Compound & Symmetry & System & Theory & Remark & Result & observed \\
\hline
BiInSe3 & - & sheet, uniaxially strained in-plane by +3.6%, normal to a shortest lattice vector, remaining dimensions unchanged & GGA-PBE & - & conduction band minimum below the vacuum level 5.12 eV & - \\
Co5Ge3Ni3Si & P3m1 & - & GGA-PBEsol & - & magnetization M 0.11 μB/atom & - \\
AgBrInP & I212121 & external pressure of 4 GPa & HSEsol & - & calculated E_g^dir 1.405 eV & - \\
As3GaIn5P3 & P3m1 & - & rSCAN & - & calculated E_gap 0.35 eV & - \\
YLaTaNbO8 & P2 & - & mBJ & - & m_h* (harmonic average over directions) 2.610 m_e & - \\
CSi9 & I-4 & - & GGA-PBEsol & - & elastic stiffness coefficient c13 74.47 GPa; elastic stiffness coefficient c33 183.6 GPa; elastic stiffness coefficient c44 88.94 GPa; Poisson's ratio (Hill) 0.229; Vickers hardness H_V from an empirical formula 10.90 GPa; isotropic aggregate V_P 9.062 km s⁻¹ & - \\
O2Si & P1 & +2% isotropic strain within the (001) plane & DFT-LDA & doubtful & m_h* (harmonic average over directions) 4.759 m_e & - \\
Al4Se3S & P3m1 & +1.5% biaxial strain in the (0001) plane & GW (G0W0@PBE) & - & calculated E_gap 2.03 eV & - \\
hexagonal close-packed Os & - & external pressure of 7.5 GPa & LAK & - & density of states within about 0.2 eV of the Fermi energy 0.547 states/eV per atom; ⟨v_F⟩ 8.332 10⁵ m/s & - \\
BiO6Pb2Ta & P4/mmm & external pressure of 9 GPa & GGA-PBE & - & density of states within about 0.2 eV of the Fermi energy 0.211 states/eV per atom & - \\
MoO6W & P21 & uniaxial [010] strain of +1.5% & GGA-PBE & doubtful & strain energy per atom 0.612 meV/atom; tension-positive uniaxial stress 1.216 GPa & - \\
ScAl5N6 & C2/m & -1% uniaxial strain along [010] & mBJ & doubtful & electron effective mass 0.61 m_e & - \\
Au4C3 & R-3m & - & PET-MAD-S 1.6 (machine-learned potential) & doubtful: it relaxed to a cell whose proportions differ from the given one's by over 8% & ΔE_f 1.69 eV atom⁻¹ & - \\
Al2S2Se2Zn & Cmm2 & - & GGA-PBE & - & calculated E_g^dir 2.049 eV & - \\
beta-N4Sn3 & P63/m & - & GGA-PBE & doubtful & modulus of rigidity (Hill average) 34.45 GPa; aggregate Young's modulus Y (VRH) 93.35 GPa; elastic stiffness coefficient c11 142.3 GPa; elastic stiffness coefficient c12 97.07 GPa; elastic stiffness coefficient c13 63.96 GPa; elastic stiffness coefficient c33 241.3 GPa & N4Sn3 (γ, spinel, Fd-3m): shear modulus 64 GPa (nanoindentation) \\
CoCr2Pb & Fm-3m & - & SevenNet-l3i5 (machine-learned potential) & - & frequency of the lowest Γ-point optical mode (negative values denote imaginary frequencies) 34.05 cm⁻¹ & - \\
B7Mn12Tb2 & Pm & - & GGA-PBE & - & lattice parameter along the a axis 8.993 Å; lattice parameter b 3.185 Å; c-axis length 8.998 Å; β (conventional cell) 119.9 deg & - \\
Ba4CaO5 & I4/mmm & - & SevenNet-0 (machine-learned potential) & - & ΔE_f -2.58 eV atom⁻¹ & - \\
beta-Si2W & - & +2.4% isotropic strain within the (0001) plane & WC & - & strain energy per atom 19.31 meV/atom; direction-averaged in-plane stress σ_ip (positive for tension) 9.062 GPa & - \\
Cu3Se2 & P4mm & - & GGA-PBEsol & without LO-TO splitting & top zone-centre optical mode 239 cm⁻¹ & - \\
AgNO2 & Imm2 & uniaxial [100] strain of -1.2% & HSE06@PBE & - & calculated E_g^dir 3.245 eV & - \\
HfO5Ti2 & Cm & -1.2% isotropic strain within the (001) plane & r²SCAN & - & atomic volume 11.6 Å³ per atom & - \\
AuLi2Ti & P4/mmm & - & GGA-PBEsol & - & density of states within about 0.2 eV of the Fermi energy 0.720 states/eV per atom; ⟨v_F⟩ 2.976 10⁵ m/s; degree of spin polarisation around E_F -2.04 %; maximum spin magnetic moment on a single atom 0.905 μB & - \\
Bi2Mg4O9 & P-3c1 & - & GGA-PBE & - & ΔE_f -1.83 eV atom⁻¹ & - \\
LuO4Ta & Pnc2 & - & r²SCAN & doubtful: it includes the strain energy of another functional's geometry & total-energy difference E − E(ordered P2/c) 34.64 meV/atom & - \\
CoRu3 & Imm2 & - & GGA-PBEsol & - & atomic volume 12.6 Å³ per atom & - \\
Co3Ni2Si10 & Immm & uniaxial [100] strain of +2.4% & MS2 & - & density of states within about 0.4 eV of the Fermi energy 0.204 states/eV per atom; strain energy per atom 4.061 meV/atom; tension-positive uniaxial stress 4.189 GPa & - \\
AlInN2 & P4/mmm & using the ScInN2 cell parameters & PET-MAD-S 1.6 (machine-learned potential) & - & K_0 127 GPa & - \\
PtSiTi & Pnma & using the ZrPtSi cell parameters & PET-MAD-S 1.6 (machine-learned potential) & without LO-TO splitting & top zone-centre optical mode 382 cm⁻¹ & - \\
NbMoS4 & Pmma & at 2 GPa & r2SCAN+SOC & doubtful & density of states within about 0.4 eV of the Fermi energy 0.435 states/eV per atom & - \\
Al3AsP2 & I-4m2 & - & DFT-LDA & without LO-TO splitting & top zone-centre optical mode 441 cm⁻¹ & - \\
MoNbSe2Te2 & P-6m2 & - & rev-vdW-DF2 & - & lattice parameter along the a axis 3.494 Å; c-axis length 13.24 Å; density ρ 7.138 g/cm^3; average nearest-neighbour interatomic distance 2.669 Å; min. Mo–1NN distance 2.723 Å; longest Mo–X distance (X = first-shell neighbor) 2.723 Å & - \\